DFT results

Mo4TiSTe9 (Cm) | rVV10 | energy of formation -0.31 eV per atom
Al7MgSr2 (P-4m2, #115) | DFT (LDA) (remark: doubtful: it includes the strain energy of another functional's geometry) | energy of formation -0.24 eV per atom
LiAu2Sb (P4/mmm, #123) | DFT (LDA) (remark: doubtful: it relaxed to a cell whose proportions differ from the given one's by over 8%) | energy of formation -0.23 eV per atom
C8H9N3O2S2 (P-1, #2) | DFT (LDA) (remark: doubtful: it includes the strain energy of another functional's geometry) | energy of formation -0.26 eV per atom
PoAsBr (P3m1) | r2SCAN+D3(BJ) | energy of formation -0.32 eV per atom
CrCa2O4 (I4/mmm, #139), ferromagnetic configuration | DFT-PBEsol | energy of formation -2.68 eV per atom
ZrWSe4 (Cmm2, #35) | rev-vdW-DF2 | energy of formation -0.79 eV per atom
Si5GeSb8 (Cc, #9) | DFT (r2SCAN) (remark: doubtful: it includes the strain energy of another functional's geometry) | energy of formation 0.33 eV per atom
Al2Cr (Pnma, #62), ferromagnetic configuration | DFT-PBEsol | energy of formation -0.08 eV per atom
CdMoF6 (R-3) | hybrid DFT (HSE06) (remark: doubtful: it includes the strain energy of another functional's geometry) | energy of formation -2.52 eV per atom
Ir5CuAl4 (P4/mmm) | DFT (LDA) (remark: doubtful: it includes the strain energy of another functional's geometry) | energy of formation -0.80 eV per atom
CsRb2CoO4 (I-4m2) | DFT (r2SCAN) | energy of formation -1.34 eV per atom
Mo5Ni (C2/m) | MACE-MPA-0 (machine-learned potential) | energy of formation 0.23 eV per atom
SnLi8 (I4/mmm, #139) | DFT-PBEsol | energy of formation -0.18 eV per atom
CdAu2GeSe3Te (Cm, #8) | hybrid DFT (HSE06) (remark: doubtful: it includes the strain energy of another functional's geometry) | energy of formation -0.24 eV per atom
Sc2HgCu2S5 (Cm, #8) | MACE-MPA-0 (machine-learned potential) | energy of formation -0.92 eV per atom
HfAg5 (P4/mmm) | DFT (LDA) | energy of formation 0.00 eV per atom
VNb4B6 (Cmmm, #65) | DFT (r2SCAN) | energy of formation -0.80 eV per atom
PuSe (Pm-3m, #221) | SevenNet-l3i5 (machine-learned potential) | energy of formation -1.49 eV per atom
Ru4Zr2TaGe2Si2 (Immm, #71) | r2SCAN-L (remark: doubtful: it includes the strain energy of another functional's geometry) | energy of formation -0.55 eV per atom
Al4Ag2PtCo (P4mm, #99) | RPA@PBEsol (remark: doubtful: it includes the strain energy of another functional's geometry) | energy of formation -0.38 eV per atom
Al2Co7 (P-3m1, #164), ferromagnetic configuration | RPA@PBEsol (remark: doubtful: it includes the strain energy of another functional's geometry) | energy of formation -0.14 eV per atom
Sn3VSe8 (P2/m, #10) | DFT (LDA) (remark: doubtful: it includes the strain energy of another functional's geometry) | energy of formation -0.36 eV per atom
CrTl2FCl3 (Immm, #71) | hybrid DFT (HSE06) | energy of formation -1.53 eV per atom
rock-salt CdO | RPA@r2SCAN | energy of formation -1.24 eV per atom [experiment: formation enthalpy = -61.7 kcal/mol (monteponite, 298 K)]
ZnLu2Si (P4/mmm, #123) | hybrid DFT (HSE06) | energy of formation -0.44 eV per atom
Bi2AuPt (P-3m1, #164) | DFT-PBEsol | energy of formation -0.18 eV per atom
Ga3V2Ti (Cmmm, #65) | hybrid DFT (HSE06) | energy of formation -0.41 eV per atom
Pt7Zr2 (C2/m, #12) | DFT-PBEsol | energy of formation -0.75 eV per atom
Rh2Al2WNb (Imm2, #44) | hybrid DFT (HSE06) | energy of formation -0.52 eV per atom
MgCd5S2Te4 (P3m1) | hybrid DFT (HSE06) | energy of formation -0.69 eV per atom
Pb5S2SeTe2 (I4mm, #107) | MACE-MPA-0 (machine-learned potential) | energy of formation -0.46 eV per atom